First-principles data

Calculations on H at the Σ13 (320)[001] symmetric tilt grain boundary in fcc Cu (1.45 solute atoms per nm²) with PBEsol (remark: the same calculation in r2SCAN missed its lab check) yield a minimum segregation energy over all sites, relative to the most stable bulk Cu site (negative if bound) of -0.25 eV.